DFT results

SevenNet-0 (machine-learned potential) run on trigonal Pd9InSb2 (P-3m1), +2.25% shear strain between [0001] and [1-100] (remark: without LO-TO splitting) finished: highest optical phonon frequency at Γ = 169 cm⁻¹
DFT (PBEsol) run on orthorhombic VRuIrPt (Pmmm), on the lattice of VFeIrPt (remark: without LO-TO splitting) finished: highest optical phonon frequency at Γ = 260 cm⁻¹